We ran DFT (LDA) on the Va_{Se}^0 defect (site 2 of 4) in WVS2Se2 (space group P1) (24-atom cell) and found that its mean density of states in a window of roughly ±0.4 eV centred on E_F is 0.472 states/eV per atom.

When the Se_{S} defect (site 1 of 4) in Hf2ZrNbS8 (space group P-3m1) (1 in 24) is calculated with mBEEF, the mean density of states in a window of roughly ±0.4 eV centred on E_F is 0.212 states/eV per atom.

We ran rVV10 on MoVSn2S8 (space group P3m1) and found that its mean density of states in a window of roughly ±0.4 eV centred on E_F is 0.268 states/eV per atom and its largest on-site spin moment is 1.024 μB.

When the Sn_{Al} defect (2-fold site) in BaMn2Al9 (space group P6/mmm) (11.1% Sn) is calculated with optB88-vdW, the mean density of states in a window of roughly ±0.4 eV centred on E_F is 0.493 states/eV per atom, the spin polarisation in the vicinity of the Fermi level is -30.71 %, the net spin magnetisation per cell is 2.221 μB and the largest on-site spin moment is 1.170 μB.

When the Ba_{Ca} defect (4-fold site) in Ca5Ga3 (space group Fmmm) (1 in 20) is calculated with DFT-HSE06, the mean density of states in a window of roughly ±0.4 eV centred on E_F is 0.546 states/eV per atom.

We ran BEEF-vdW on the Ta_{Cr} defect in B1 CrN (1 in 16) (remark: not the ground state) and found that its mean density of states in a window of roughly ±0.4 eV centred on E_F is 0.800 states/eV per atom, its spin polarisation in the vicinity of the Fermi level is 53.74 % and its largest on-site spin moment is 2.404 μB.

We ran DFT-r2SCAN on P substituting for Se (site 5 of 7) in Y4ScSe7 (space group Cm) (1 in 21) and found that its mean density of states in a window of roughly ±0.4 eV centred on E_F is 0.168 states/eV per atom.

When the Vac_{Al}^0 defect in Ti4CrAlN2 (space group P-6m2) (32-atom cell) is calculated with DFT-PBEsol, the mean density of states in a window of roughly ±0.4 eV centred on E_F is 0.769 states/eV per atom, the spin polarisation in the vicinity of the Fermi level is -5.48 %, the net spin magnetisation per cell is 12.46 μB and the largest on-site spin moment is 2.296 μB.

We ran MS1 on BaMg6Sn2 (space group P4/mmm) and found that its mean density of states in a window of roughly ±0.4 eV centred on E_F is 0.328 states/eV per atom.

When the Ge_{Mn} defect (6-fold site) in FeMn2S4 (space group Cm) (1 in 8) is calculated with SOGGA, the mean density of states in a window of roughly ±0.4 eV centred on E_F is 0.654 states/eV per atom, the spin polarisation in the vicinity of the Fermi level is -15.64 %, the net spin magnetisation per cell is 3.108 μB and the largest on-site spin moment is 3.528 μB.

We ran HSE12s on the K_{Sr} defect (site 2 of 2) in Sr3ScTa2O9 (space group P-3m1) (1 in 6) and found that its mean density of states in a window of roughly ±0.4 eV centred on E_F is 0.141 states/eV per atom.

When Ru substituting for Al (site 1 of 3) in TiAl2 (space group Cmmm) (12.5% Ru) is calculated with r2SCAN+SOC, the mean density of states in a window of roughly ±0.4 eV centred on E_F is 0.661 states/eV per atom.

When the Cd_{Al} defect in Sc2Co3Al (space group R-3m) (1 in 4) is calculated with DFT-HSE06 (remark: doubtful: the cells may be in different spin or electronic states, so their differences needn't come from the stated change), the mean density of states in a window of roughly ±0.4 eV centred on E_F is 0.482 states/eV per atom.

We ran HSEsol on the Mg_{In} defect (4-fold site) in Ni3In7 (space group Im-3m) (1 in 28) and found that its mean density of states in a window of roughly ±0.4 eV centred on E_F is 0.225 states/eV per atom.

We ran DFT-r2SCAN on the Hg_{Al} defect (site 8 of 15) in Co4Al13 (space group Pnnm) (1 in 78) and found that its mean density of states in a window of roughly ±0.4 eV centred on E_F is 0.290 states/eV per atom.

We ran optB88-vdW on Nb5Au (space group P2/m) and found that its mean density of states in a window of roughly ±0.4 eV centred on E_F is 0.947 states/eV per atom.

We ran DFT-PBEsol on Li substituting for Ag in Pt6AgIn (space group P4/mmm) (1 in 4) and found that its mean density of states in a window of roughly ±0.4 eV centred on E_F is 0.800 states/eV per atom.

We ran DFT-HSE06 on the Pd_{In} defect in B1 InP (1 in 16) and found that its mean density of states in a window of roughly ±0.4 eV centred on E_F is 0.341 states/eV per atom.

When 4Hb-TaS2 (space group P63/mmc) is calculated with HISS+SOC, the mean density of states in a window of roughly ±0.4 eV centred on E_F is 0.399 states/eV per atom.

We ran SOGGA on Ti3Co8Al (space group Pmmm) (remark: doubtful: the average over energy may be far from the value at the Fermi level itself, and can even change the other way) and found that its mean density of states in a window of roughly ±0.4 eV centred on E_F is 1.153 states/eV per atom.

When the Nb_{Ti} defect in TiGa6 (space group P63/mmc) (1 in 6) is calculated with DFT-PBEsol, the mean density of states in a window of roughly ±0.4 eV centred on E_F is 0.412 states/eV per atom.

When MoN (space group P63/mmc) is calculated with vdW-DF-cx, the mean density of states in a window of roughly ±0.4 eV centred on E_F is 0.443 states/eV per atom.

When the H_{i}^0 defect in Zr7C2N5 (space group P-1) (28-atom cell) is calculated with DFT (LDA), the mean density of states in a window of roughly ±0.4 eV centred on E_F is 0.289 states/eV per atom.

When the Vac_{Ir}^0 defect (next to 8 Ir and 4 Rh) in Ir3Rh2 (space group I4/mmm) (25-atom cell) is calculated with LDA (VWN), the mean density of states in a window of roughly ±0.4 eV centred on E_F is 1.124 states/eV per atom.

When the Ti_{Zr} defect in ZrPd5As (space group P4/mmm) (1 in 4) is calculated with DFT-PBEsol, the mean density of states in a window of roughly ±0.4 eV centred on E_F is 0.435 states/eV per atom.

We ran DFT-r2SCAN on MnAl6 (space group Cmcm) and found that its mean density of states in a window of roughly ±0.4 eV centred on E_F is 0.309 states/eV per atom.

When the Au_{Ni} defect in Hf4NiSi (space group I422) (1 in 4) is calculated with DFT-r2SCAN (remark: doubtful: the average over energy may be far from the value at the Fermi level itself, and can even change the other way), the mean density of states in a window of roughly ±0.4 eV centred on E_F is 0.990 states/eV per atom.

When a neutral Ir vacancy in CaNb2Ir2 (space group I4/mmm) (25-atom cell) is calculated with DFT-HSE06, the mean density of states in a window of roughly ±0.4 eV centred on E_F is 0.425 states/eV per atom.

We ran SG4 on the H_{i}^0 defect in BaCo2Ga9 (space group P6/mmm) (24-atom cell) and found that its mean density of states in a window of roughly ±0.4 eV centred on E_F is 0.229 states/eV per atom.

When the Vac_{Hf}^0 defect (site 2 of 2) in Hf3Rh2NiInAl2 (space group Cm) (27-atom cell) is calculated with WC, the mean density of states in a window of roughly ±0.4 eV centred on E_F is 0.591 states/eV per atom.

We ran r2SCAN+SOC on the Pb_{Ga} defect in Pd4Ga3Ge (space group R3) (1 in 12) and found that its mean density of states in a window of roughly ±0.4 eV centred on E_F is 0.254 states/eV per atom.

We ran DFT-r2SCAN on the Ag_{Zn} defect (next to 4 Mn and 8 Zn) in MnAuZn6 (space group P4/mmm) (4.17% Ag) and found that its mean density of states in a window of roughly ±0.4 eV centred on E_F is 0.280 states/eV per atom, its spin polarisation in the vicinity of the Fermi level is -24.15 %, its net spin magnetisation per cell is 14.12 μB and its largest on-site spin moment is 3.573 μB.